Computed values

fluorine-terminated m-HfO2(001) with a bridging F density of 7.6 nm⁻², F atom (bonded to C, and to Hf of the surface) of intact adsorbed CF4, adsorption density 0.95 nm⁻²; PBEsol ΔSCF on r2SCAN+rVV10 geometries (remark: not checked against measurements; one of several forms of this termination; the surface is metastable, as it has a lower form); EB(F 1s) − EB(F 1s, F bonded to C in CF4 gas): -0.64 eV
pristine (001) facet of C54-type TiSi2, F atom (in F4Ta; bonded to Ta; one of 2 alike) of reacted TaF5 (split into F4Ta (on Si and Ti) and F (on Ti)), adsorption density 0.64 nm⁻²; RPBE ΔSCF on r2SCAN+rVV10 geometries (remark: not checked against measurements; the thin slab distorts; the surface is metastable, as it has a lower form; other products may be lower); ΔEB(F 1s) + Φ(adsorbate-free surface), relative to the average over 5 F bonded to Ta in gaseous TaF5: -4.66 eV
ordered Hf0.5Zr0.5O2 [Pc, no. 7], pair made of Y at the Zr position and F at the O position, polar orthorhombic phase, Hf and Zr in alternate (001) planes, charge -2, on the O site with 2 Zr at 2.04 to 2.16 Å and 1 Hf at 2.13 Å, atom: F with 1 Hf at 2.10 Å, 1 Y at 2.19 Å, 1 Zr at 2.32 Å and 5 O at 2.46 to 2.69 Å, part of the defect; HSE06 ΔSCF on r2SCAN geometries (remark: such values missed their lab check, which had only other elements); ΔEB(F 1s) relative to F_O (q = +1): -0.89 eV
α-cristobalite SiO2(101) surface with 4.9 single silanol groups per nm², F atom (in F4HO2W; bonded to W; accepting 2 H bonds from O; one of 4 alike) of the adsorbed product of the step O-WF5* + H2O2 → O-WF4(OOH)* + HF (earlier: WF6 binds at O-H and loses F as HF), adsorption density 0.61 nm⁻²; r2SCAN ΔSCF on r2SCAN+rVV10 geometries (remark: not checked against measurements; the product may have lower forms); EB(F 1s) − EB(F 1s, F bonded to W in WF6 gas): -2.03 eV; ΔBE_initial(F 1s) vs. F bonded to W in WF6(g): -1.22 eV; core-hole screening part of the F 1s CLS relative to F bonded to W in an isolated WF6 molecule: -0.81 eV
bare Al(111), F atom (bonded to W; F-W 1.84 Å; one of 2 alike) of intact adsorbed WF6, coverage 0.91 per nm²; r2SCAN ΔSCF on r2SCAN+rVV10 geometries (remark: not checked against measurements; partly dissociated, with a bond stretched by over 18%; at best metastable, as a reacted form is lower); BE(F 1s) + Φ(adsorbate-free surface) − BE(F 1s, F bonded to W in WF6 gas): -4.97 eV; F 1s BE shift, initial-state part (adsorbate-free surface WF added, reference: F bonded to W in gas-phase WF6): -1.72 eV; F 1s BE shift due to final-state effects, referenced to F bound to W in WF6 vapor (WF of the adsorbate-free surface added to the BE): -3.25 eV
bare Ta(110), F atom (in FS; bonded to S) of reacted SF6 (split into FS (on Ta) and 5 × F (on Ta)), coverage 0.81 per nm²; PBEsol ΔSCF on r2SCAN+rVV10 geometries (remark: not checked against measurements; other products may be lower); BE(F 1s) + Φ(adsorbate-free surface) − BE(F 1s, F bonded to S in SF6 gas): -6.33 eV
clean (110) surface of tungsten, F atom (bonded to W, and to W of the surface; one of 3 alike) of intact adsorbed WF6, adsorption density 0.88 nm⁻²; RPBE ΔSCF on r2SCAN+rVV10 geometries (remark: not checked against measurements; at best metastable, as a reacted form is lower); BE(F 1s) + Φ(adsorbate-free surface) − BE(F 1s, F bonded to W in WF6 gas): -3.60 eV
pristine β-Si3N4(0001), F atom (bonded to C, and to Si of the surface) of intact adsorbed octafluorocyclobutane, adsorption density 0.67 nm⁻²; HSE06 ΔSCF on r2SCAN+rVV10 geometries (remark: not checked against measurements; the surface is metastable, as it has a lower form; at best metastable, as a reacted form is lower); EB(F 1s) − EB(F 1s, F bonded to C in C4F8 gas): 0.09 eV
p(2×2) asymmetric-dimer phase of clean Si0.5Ge0.5(100), F atom (in BF2; bonded to B; one of 2 alike) of reacted BF3 (split into BF2 (on Ge) and F (on Si)), adsorption density 0.82 nm⁻²; PBEsol ΔSCF on r2SCAN+rVV10 geometries (remark: not checked against measurements; one random arrangement of the alloy; other products may be lower); EB(F 1s) − EB(F 1s, F bonded to B in BF3 gas): -2.78 eV
β-Ga2O3 [C2/m], Be on Ga's site next to F on O's site, charge 0, on the Ga site with 4 O at 1.84 to 1.87 Å and the O site with 3 Ga at 1.84 to 1.94 Å, atom: F with 2 Ga at 2.02 Å, 1 Be at 2.31 Å and 1 O at 2.59 Å, part of the defect; PBEsol ΔSCF on r2SCAN geometries (remark: such values missed their lab check, which had only other elements); ΔEB(F 1s) relative to F_O (q = +1): -1.27 eV
4H-SiC, pair made of a Si antisite on the C site and F at the C position, 4H polytype, charge +3, on the C site with 4 Si at 1.89 Å, atom: F with 2 Si at 1.81 to 1.99 Å, part of the defect; PBEsol ΔSCF on r2SCAN geometries (remark: such values missed their lab check, which had only other elements); ΔEB(F 1s) relative to F_C (q = +1): 0.99 eV
clean (110)-oriented GaAs surface, F atom (in F3S, which has no bond to the surface; bonded to S; F-S 1.53 Å) of reacted SF6 (split into F3S (with no bond to the surface) and 3 × F (on Ga)), adsorption density 0.74 nm⁻²; HSE06 ΔSCF on r2SCAN+rVV10 geometries (remark: not checked against measurements; other products may be lower; less sure, as electrons probably drifted into a level that the hole pulls down; a charge-transfer final state, so the main line may lie higher); EB(F 1s) − EB(F 1s, F bonded to S in SF6 gas): -1.27 eV
rhombohedral LaAlO3 [R-3c, no. 167], pair made of a H interstitial and F at the O position, charge 0, atom: F with 1 Al at 1.85 Å, 1 O at 2.34 Å and 3 La at 2.35 to 3.13 Å, part of the defect; r2SCAN ΔSCF (remark: such values missed their lab check, which had only other elements); ΔEB(F 1s) relative to F_O (q = +1): -1.07 eV; F 1s initial-state CLS vs. F_O (q = +1): -1.00 eV; final-state contribution to the F 1s core-level shift relative to F on the O site in charge state +1: -0.07 eV
adsorbate-free In2O3(111) in the bixbyite structure, F atom (bonded to 3 In of the surface) of reacted MoF6 (split into F5MoO (with O from the slab, on In) and F (on In)), adsorption density 0.56 nm⁻²; HSE06 ΔSCF on r2SCAN+rVV10 geometries (remark: not checked against measurements; other products may be lower); EB(F 1s) − EB(F 1s, F bonded to Mo in MoF6 gas): -3.68 eV
CaF2 [Fm-3m, no. 225], pair made of the F self-interstitial and La at the Ca position, charge 0, atom: F with 1 La at 2.42 Å, 8 F at 2.46 to 2.57 Å and 5 Ca at 2.67 to 2.80 Å, part of the defect; PBEsol ΔSCF on r2SCAN geometries (remark: such values missed their lab check, which had only other elements); F 1s core-level binding energy shift from the defect-free crystal: -1.26 eV
bare Ge(100), with buckled dimers (p(2×2)), F atom (bonded to Ge of the surface; one of 2 alike) of the adsorbed product of the step WF5* → WF4* + F* (earlier: WF6 dissociates at its bond to F), coverage 0.78 per nm²; HSE06 ΔSCF on r2SCAN+rVV10 geometries (remark: not checked against measurements; the product may have lower forms; less sure, as electrons probably drifted into a level that the hole pulls down); EB(F 1s) − EB(F 1s, F bonded to W in WF6 gas): -5.05 eV
F-terminated Si(100)-(2×1) (one F per dimer atom), F atom (bonded to Si of the surface; one of 2 alike) of reacted SF6 (split into F4S (with no bond to the surface) and 2 × F (on Si)), adsorption density 0.85 nm⁻²; HSE06 ΔSCF on r2SCAN+rVV10 geometries (remark: not checked against measurements; other products may be lower); EB(F 1s) − EB(F 1s, F bonded to S in SF6 gas): -2.71 eV
wurtzite GaN [P63mc], Cd on Ga's site next to F on N's site, charge -1, atom: F with 2 Ga at 1.88 to 2.03 Å and 1 Cd at 2.24 Å, part of the defect; HSE06 ΔSCF on r2SCAN geometries (remark: such values missed their lab check, which had only other elements); ΔEB(F 1s) relative to F_N (q = +2): -2.64 eV
amorphous Al2O3 with 7.2 F atoms/nm², F atom (bonded to C; F-C 1.30 Å; one of 4 alike) of intact adsorbed hexafluorobutadiene, adsorption density 0.90 nm⁻²; PBEsol ΔSCF on r2SCAN+rVV10 geometries (remark: not checked against measurements; one small patch, and a learned potential made the glass; the surface is metastable, as it has a lower form); ΔBE F 1s vs. gaseous C4F6 reference (F bonded to C, r(F–C) 1.31 Å): -0.02 eV
rutile SnO2(110) hydroxylated to 4.7 terminal OH and 4.7 bridging OH per nm², F atom (in F5W; bonded to W) of the adsorbed product of the step O-H* + WF6 → O-WF5* + HF, adsorption density 0.78 nm⁻²; PBEsol ΔSCF on r2SCAN+rVV10 geometries (remark: not checked against measurements; the product may have lower forms; less sure, as electrons probably drifted into a level that the hole pulls down); EB(F 1s) − EB(F 1s, F bonded to W in WF6 gas): -3.18 eV
hydroxylated wurtzite ZnO(0001) (5.6 bridging OH/nm²), F atom (bonded to Mo, and to Zn of the surface) of intact adsorbed MoF6, adsorption density 0.92 nm⁻²; HSE06 ΔSCF on r2SCAN+rVV10 geometries (remark: not checked against measurements; the slab has an unscreened polarization field; partly dissociated, with a bond stretched by over 18%; a bond of the surface opens); EB(F 1s) − EB(F 1s, F bonded to Mo in MoF6 gas): -6.08 eV
bare Cu(111), F atom (bonded to Nb; F-Nb 1.89 Å; one of 4 alike) of intact adsorbed NbF5, coverage 1.14 per nm²; RPBE ΔSCF on r2SCAN+rVV10 geometries (remark: not checked against measurements); ΔEB(F 1s) + Φ(adsorbate-free surface), relative to the average over 5 F bonded to Nb in gaseous NbF5: -3.56 eV
(111)-oriented TiN with one NH on every N site of the next growth layer, F atom (in F2HN, which has no bond to the surface; bonded to N; one of 2 alike) of reacted NF3 (split into F2HN (with H from the slab, with no bond to the surface) and F (on Ti)), adsorption density 1.08 nm⁻²; PBEsol ΔSCF on r2SCAN+rVV10 geometries (remark: not checked against measurements; an idealized termination; other products may be lower; a charge-transfer final state, so the main line may lie higher); BE(F 1s) + Φ(adsorbate-free surface) − BE(F 1s, F bonded to N in NF3 gas): -5.80 eV
romarchite (SnO), pair made of a Sn-site vacancy and F at the O position, charge -1, atom: F with 3 Sn at 2.27 to 2.34 Å and 4 O at 2.62 to 2.86 Å, part of the defect; r2SCAN ΔSCF (remark: such values missed their lab check, which had only other elements); ΔEB(F 1s) relative to F_O (q = +1): -0.81 eV; F 1s initial-state CLS vs. F_O (q = +1): -0.90 eV; final-state contribution to the F 1s core-level shift relative to F on the O site in charge state +1: 0.09 eV